compound; symmetry; case; theory; remark; result
Ge-site-doped SiGe (F-43m) with 7.3×10²⁰ Ga atoms per cm³ (3.12% of that sublattice); -; ordered alloy, periodic dopants in charge state q = 0, undoped lattice parameters from r2SCAN, w/o SOC; LAK on r²SCAN geometries; the same calculation in HSE06 missed its lab check; theoretical dopant-induced band-gap change ΔE_g between host-derived band edges -0.052 eV
non-crystalline In–Ga–Zn oxide with [In]:[Ga]:[Zn] = 4:1:1; -; "Ga atom (with a share of the trapped electrons; neighbours O at 1.88, 1.89 and 1.98 Å; nearest metal In at 2.66 Å; 1.42 Å from the defect) at an O vacancy (charge 0; the missing O was bonded to 1 In and 2 Ga; nearest metals Ga at 1.4 Å, In at 1.9 Å, Ga at 2.0 Å, In at 3.5 Å and In at 3.6 Å)"; r2SCAN; a learned potential made the glass; excess s-electron population in the atomic sphere over that of the same atom in the absence of the defect 0.10
polar orthorhombic (Pca21) HfO2 with Yb on 6.25% of the cation sites and compensating vacancies on 1.56% of the O sites; -; relaxed lattice parameters and positions (zero stress), one Hf30Yb2O63 SQS, no configurational averaging; r2SCAN; not checked against measurements; "bulk modulus (Voigt–Reuss–Hill average) 215 GPa; Hill-averaged shear modulus 109 GPa"
diamond cubic Si; Fd-3m; Zn on Si's site next to interstitial O, charge -1, spin 1/2, about Cs symmetry, nucleus: Si with 4 Si at 2.32 to 2.37 Å, 2.32 Å from the atom with the most spin, mean of 2 alike; HSE06; the isotropic part lacks core polarization; "A_iso(²⁹Si) -22.5 MHz; anisotropic ²⁹Si hyperfine constant b (A∥ = a + 2b) -3.30 MHz"
GeAsSe; Pnna; interstitial B; DD-RSH-CAM; "a charge may not be stable; a lower state may be missing; this method missed its lab check"; upper limit of the stable charge-state range 3 e
am-Ga2O3; -; "Ga atom (bonded to 4 O; to 5 O without the defect; 2.43 Å from the defect) at interstitial H (charge +1; as a hydroxyl; nearest metals Ga at 2.4 Å, Ga at 2.5 Å, Ga at 2.6 Å, Ga at 2.7 Å and Ga at 3.2 Å)"; LAK on r²SCAN geometries; "such values missed their lab check; a learned potential made the glass"; ⁷¹Ga quadrupole coupling C_Q (eQV_zz/h) 12.5 MHz
wurtzite AlN with Yb on 16.7% of the cation sites; -; stress-free, one quasi-random Al40Yb8N48 cell, single domain; LDA; not checked against measurements; "piezoelectric stress coefficient e33 2.02 C/m²; piezoelectric stress coefficient e31 -0.77 C/m²; piezoelectric stress coefficient e15 -0.37 C/m²; piezoelectric stress constant e31,f of a clamped thin film -1.70 C/m²"
amorphous SiO2 with 4.1×10¹⁴ OH/cm²; -; reaction O-H* + HBpin → O-B(pin)* + H2 (HBpin = pinacolborane), at a gas pressure of 10 Pa, in a 1.45 nm² simulation cell; transition-state theory on ωB97M-V//r²SCAN+rVV10; "r2SCAN+rVV10 missed its lab check on sticking probabilities; one patch of a glass that a learned potential made; the slab has a lower form"; "log10 of the net rate per site in s⁻¹ at 150 °C, ignoring competing reactions -6.9; log10 of the net rate per site in s⁻¹ at 250 °C, ignoring competing reactions -5.9; log10 of the net rate per site in s⁻¹ at 350 °C, ignoring competing reactions -5.3; log10 of the net rate per site in s⁻¹ at 450 °C, ignoring competing reactions -4.8"
HN(CH3)2_ads on ruthenium (10-11); -; -; rev-vdW-DF2; -; "ΔZPE_ads 0.06 eV; net Bader charge of the adsorbate 0.11 e; adsorption-induced work function change at a coverage of one adsorbate per 0.93 nm² -1.16 eV; ω_max of the adsorbate (harmonic) 3308 cm^-1"
dissociative ionization of gaseous V(SH)4 by electron impact to give V(SH)3 + SH⁺ + 2 e⁻; -; -; r²SCAN-D4//ωB97X-D3(BJ); not checked against measurements; 0 K thermochemical limit for the reaction 13.25 eV
SiO2 cluster model Si(OSiH3)2F-OSiH3 at the first transition state of its HF-facilitated Si–O hydrolysis in water; -; "3 further explicit waters, etchant at 1 mol/L, associative path; at this point: Si-O forms"; B3LYP-D4/C-PCM; -; "r(Si–O_leaving) 1.640 angstrom; imaginary-mode frequency ν_i (magnitude) 110 cm^-1; forming Si–O bond distance 2.281 angstrom; angle of the bond being formed to the leaving-group bond 83 deg"
gas-phase reaction Al(CH3CH(CH2)CH3)2I → Al(CH3CH(CH2)CH3)(CH3)I + CH3CHCH2; -; -; CCSD(T)//PBE0-D3(BJ); not checked against measurements; reaction enthalpy at 298 K 79.9 kJ/mol
magnesium oxide (MgO); -; vacancy on the O sublattice, charge state +2, free-carrier scattering neglected, defect concentration 1 × 10²⁰ cm⁻³; HSE06 (partly with r²SCAN force constants) + T-matrix and Boltzmann transport; "the same calculation in r2SCAN missed its lab check on dopants that give free carriers; the defect's scattering is probably a little low; a lower structure may have been missed; this charge state may not be the stable one"; "mean phonon-defect scattering rate τ⁻¹ at a frequency of 2 THz 1.4 ns⁻¹; mean phonon-defect scattering rate τ⁻¹ at a frequency of 3 THz 6.3 ns⁻¹; mean phonon-defect scattering rate τ⁻¹ at a frequency of 4 THz 15 ns⁻¹; mean phonon-defect scattering rate τ⁻¹ at a frequency of 6 THz 49 ns⁻¹; mean phonon-defect scattering rate τ⁻¹ at a frequency of 8 THz 160 ns⁻¹; mean phonon-defect scattering rate τ⁻¹ at a frequency of 12 THz 170 ns⁻¹"
single gas-phase pair of neutral F and Mn atoms; -; lowest state found, E(AB) − E(A) − E(B); scalar-relativistic PBE0; not checked against measurements; "interatomic potential at 0.4 Å 931.8 eV; interatomic potential at 0.45 Å 652.4 eV; interatomic potential at 0.5 Å 460.0 eV; interatomic potential at 0.6 Å 239.4 eV; interatomic potential at 0.7 Å 133.4 eV; interatomic potential at 0.8 Å 79.12 eV"
parallel-plate capacitor of wurtzite-type Al0.75Y0.25N(0001) with both Cu(111) plates grounded; -; single-domain ordered alloy film of 8 cation planes, less abundant cation in zigzag chains, atomically sharp contacts to fcc copper strained to the film, first plane at the interface P points away from; r²SCAN+rVV10; not checked against measurements; "mean net Bader charge on the cations of cation layer 7 2.29 e; mean net Bader charge on the cations of cation layer 8 2.16 e"
5-layer stack of BN in Ab Ba Cb Bc Cb stacking; -; site letters run upward through the stack, cations lowercase and anions uppercase; r²SCAN+rVV10; not checked against measurements; "CBM at M vs. vacuum (top surface) -1.300 eV; share of the CBM partial charge density in layer 1 from the bottom 22 %; share of the CBM partial charge density in layer 2 from the bottom 40 %; share of the CBM partial charge density in layer 3 from the bottom 26 %; share of the CBM partial charge density in layer 4 from the bottom 10 %; share of the CBM partial charge density in layer 5 from the bottom 2 %"
second transition state in the aqueous cleavage of the Si-O bond of Si(OH)2-O in the ring Si(OH)2O(SiH2O)2 (a cluster model of strained SiO2) by H3PO4; -; "3 further explicit waters, etchant at 1 mol/L, associative path; at this point: H transfer"; B3LYP-D4/C-PCM; -; "r(Si–O_leaving) 1.727 angstrom; imaginary-mode frequency ν_i (magnitude) 465 cm^-1"
amorphous phase of InGaZnO4 (3 K/ps quench); -; O atom (bonded to 2 In, 1 Ga and 1 Zn at 1.97 to 2.26 Å), defect-free, melt-quenched sample 1; HSE06 on r²SCAN geometries; "such values missed their lab check; a learned potential made the glass"; ¹⁷O quadrupole coupling constant (C_Q) 1.71 MHz
Al1 Mo3; Pm-3n, no. 223; F substituting for Mo in an off-center position; r²SCAN + defect scattering theory; not checked against measurements; dρ_0/dc (c → 0) 51.7 μΩ cm per at.%
the gas-phase ion-pair formation e⁻ + GaCl2(OPh) → GaCl(OPh)⁺ (rearranged) + Cl⁻ + e⁻; -; -; PBE0-D3(BJ)//ωB97X-D3(BJ); not checked against measurements; 0 K thermochemical limit for the reaction 7.93 eV
substitutional Te at the Σ5(310)[001] symmetric tilt grain boundary in fcc Cu; -; GB doped with 1 Te per 0.20 nm², tension along z (GB normal) at 0 K, ε_xx = ε_yy = 0, 40-site bicrystal, min. width 3.6 Å, inter-GB distance 12 Å, ε_zz referred to the undoped bicrystal length, σ_zz > 0 for tension; PBEsol; -; "stress along the loading direction at 16.5% strain 12.4 GPa; stress along the loading direction at 17.25% strain 12.4 GPa"
gas-phase dissociative electron attachment e⁻ + GeH(OMe) → GeH + OCH3⁻; -; -; PBE0-D3(BJ)//ωB97X-D3(BJ); not checked against measurements; 0 K thermochemical limit for the reaction 2.23 eV
single gas-phase pair of neutral F and La atoms; -; classical trajectories on the repulsive branch of the lowest potential curve found, at the stated c.m. energy; scalar-relativistic LDA; "not checked against measurements; the basis may hold a barely bound electron too tightly"; cross section for momentum transfer at an energy of 3000 eV 0.462 Å²
aqueous-phase ligand substitution [Sn(H2O)5]²⁺ + H3SiO4⁻ → [Sn(H3SiO4)(H2O)3]⁺ + 2 H2O; -; ligand, in any protonation state: silicate; r²SCAN-D4/SMD//B3LYP-D4 with 12 explicit outer waters; "the same calculation in ωB97M-V/SMD missed its lab check; the method's mean absolute error on like measurements is 1.9 log units"; decadic logarithm of the complexation constant at 25 °C 4.6
In-Ga-O in the amorphous phase (In:Ga at. ratio 3:1); -; "In atom (bonded to 6 O; 3.49 Å from the defect) at interstitial H (charge -1; as H on metal; nearest metals In at 1.9 Å, In at 2.0 Å, In at 3.2 Å, In at 3.4 Å and In at 3.5 Å)"; HSE06 on r²SCAN geometries; "such values missed their lab check, which had only other elements; a learned potential made the glass; usually not the lowest form at this charge"; ¹¹⁵In quadrupolar coupling constant C_Q 149 MHz
reaction Zn(C2H5)2(g) + Si2H6(g) → Zn(C2H5)(SiH3)(g) + SiH3CH2CH3(g); -; -; CCSD(T)//ωB97X-D3(BJ); "not checked against measurements; its basis overbinds saddles with such heavy atoms, so the barrier is probably too low"; enthalpy of activation at 298 K (singlet pathway, from separated reactants) 137.0 kJ/mol
a shorted capacitor of polar (Pca21) Hf0.5Zr0.5O2 (001) between Mo(110) electrodes; -; 8 cation planes thick, ordered alloy, bcc Mo strained to fit the film, abrupt single-domain model, polarization counted from cubic fluorite, with Ti in place of all the outermost cations at its top interface, polarized toward the top interface; TASK on r²SCAN+rVV10 geometries; the same calculation in HSE06 missed its lab check; "Schottky barrier for electrons Φ_Bn (P away from the contact) 2.10 eV; Schottky barrier for electrons Φ_Bn (P toward the contact) 2.41 eV; E_F − E_V at the interface that the polarisation points away from 3.26 eV; hole injection barrier at the electrode to which the polarization points 2.94 eV"
antipolar Pbca phase of ZrO2 with Ba substituted on 6.25% of the cation sites and 3.12% of the O sites vacant for charge compensation; -; relaxed lattice parameters and positions (zero stress), one Zr30Ba2O62 SQS, no configurational averaging; PBEsol; not checked against measurements; theoretical band-gap energy (counting any defect levels) 3.69 eV
gaseous c-C3F6; -; name: hexafluorocyclopropane; CCSD(T)//ωB97X-D3(BJ); not checked against measurements; "adiabatic ionization energy (rearranged cation) 10.27 eV; vertical electron detachment energy of the anion 1.77 eV"
substrate-free Hf0.5Zr0.5O2 film 8 cation layers thick, cut parallel to the (112) plane of the tetragonal P42/nmc crystal; -; bare 2×1 slab, Hf and Zr on alternating cation planes, indices based on a 3.6 × 3.6 × 5.2 Å unit cell; r²SCAN+rVV10; "not checked against measurements; it may have no barrier to the lower form; only metastable; the k-mesh can miss a band edge"; electron affinity E_vac − E_C (bulk E_C, avg. of both faces) 2.36 eV
interstitial Zn in amorphous Al3O3N; -; averaged over the lowest-energy site in each cell; r2SCAN; "not checked against measurements; a learned potential made the glass"; (2+/0) thermodynamic transition level above the valence band edge 2.29 eV
non-crystalline In–Ga–Zn oxide with [In]:[Ga]:[Zn] = 1:3:2; -; O atom (bonded to 2 Ga and 1 Zn at 1.82 to 2.00 Å) (the lower in coupling of 2 such), defect-free, melt-quenched sample 7; r2SCAN; "such values missed their lab check; a learned potential made the glass"; "¹⁷O quadrupole coupling constant (C_Q) 5.43 MHz; quadrupole asymmetry parameter η 0.35"